{"compound": "amorphous InGaZnO₄ (a-InGaZnO₄)", "system": "O atom (bonded to 1 In, 1 Ga and 2 Zn at 2.03 to 2.12 Å), pristine structure from quench run 2", "method": "LAK on r2SCAN geometries", "remark": "such values missed their lab check; a learned potential made the glass", "¹⁷O quadrupolar coupling constant C_Q [MHz]": -2.00}